DFT results

Task: estimate the DFT-PBEsol result for ordered Sn0.5Ge0.5O2 [Cmmm, No. 65] (+3% uniaxial strain along [100]).
Answer: longest Ge bond length in the first coordination shell 1.942 Å and average Poisson strain -0.469 %

Q: What does DFT (r2SCAN) give for Ge7Si [Cmm2] (-1% biaxial strain in the (001) plane)?
A: The longest Ge bond length in the first coordination shell is 2.451 Å and the out-of-plane strain normal to (001) is 0.395 %.

Task: estimate the DFT-PBEsol result for Sn2CGe [Pm, No. 6] (at 12 GPa).
Answer: longest Ge bond length in the first coordination shell 2.097 Å and volumetric strain -12.66 %

Task: estimate the DFT-PBE result for ordered Ge1.5Si1.5N4 [C2, No. 5] (+2.4% biaxial strain in the (010) plane).
Answer: longest Ge bond length in the first coordination shell 1.903 Å and out-of-plane strain normal to (010) -2.425 %

Q: What does DFT-PBEsol give for Ge5C3 [Cm, No. 8] (-1.5% biaxial strain in the (001) plane)?
A: The longest Ge bond length in the first coordination shell is 2.407 Å and the out-of-plane strain normal to (001) is 1.853 %.

Task: estimate the DFT-PBEsol result for Si2GeN4 [P21/m, No. 11] (+2% uniaxial strain along [010]).
Answer: longest Ge bond length in the first coordination shell 1.853 Å and average Poisson strain -0.397 %

Task: estimate the DFT-PBE result for GeC (germanium carbide) [Pm, No. 6] (+0.5% uniaxial strain along [100]).
Answer: longest Ge bond length in the first coordination shell 2.229 Å